Simulation summary

Task: estimate the r2SCAN+rVV10 on rescaled r2SCAN geometries result for He trapped at a vacancy in Pd (Fm-3m) (vacancies in equilibrium, under 1 bar of He, if no compound forms) (remark: not checked against measurements; run without spin, though r2SCAN would give the crystal moments).
Answer: log₁₀ ceq (dissolved He atoms per host atom, T = 100 °C) -38.6, log₁₀ ceq (dissolved He atoms per host atom, T = 400 °C) -24.0 and log₁₀ ceq (dissolved He atoms per host atom, T = 800 °C) -17.2

Task: estimate the DFT-r2SCAN result for interstitial He in TaC (Fm-3m) (under 1 bar of He, if no compound forms) (remark: not checked against measurements).
Answer: log₁₀ ceq (dissolved He atoms per host atom, T = 100 °C) -87.7, log₁₀ ceq (dissolved He atoms per host atom, T = 400 °C) -51.5 and log₁₀ ceq (dissolved He atoms per host atom, T = 800 °C) -34.8

Task: estimate the RPBE on rescaled r2SCAN geometries result for a Heᵢ center in AlRh (Pm3̄m, no. 221) (at 1 bar He, assuming no compound formation) (remark: not checked against measurements).
Answer: log₁₀ ceq (dissolved He atoms per host atom, T = 100 °C) -79.4, log₁₀ ceq (dissolved He atoms per host atom, T = 400 °C) -46.4 and log₁₀ ceq (dissolved He atoms per host atom, T = 800 °C) -31.1

Q: What does PBEsol on rescaled r2SCAN geometries give for a Heᵢ center in TiSi₂ (Cmcm, no. 63) (at 1 bar He, assuming no compound formation) (remark: not checked against measurements)?
A: The log₁₀ ceq (dissolved He atoms per host atom, T = 100 °C) is -59.7, the log₁₀ ceq (dissolved He atoms per host atom, T = 400 °C) is -36.3 and the log₁₀ ceq (dissolved He atoms per host atom, T = 800 °C) is -25.4.

Q: What does RPBE on rescaled r2SCAN geometries give for a Heᵢ center in CoSi₂ (Fm3̄m, no. 225) (at 1 bar He, assuming no compound formation) (remark: not checked against measurements)?
A: The log₁₀ ceq (dissolved He atoms per host atom, T = 100 °C) is -35.9, the log₁₀ ceq (dissolved He atoms per host atom, T = 400 °C) is -23.0 and the log₁₀ ceq (dissolved He atoms per host atom, T = 800 °C) is -17.1.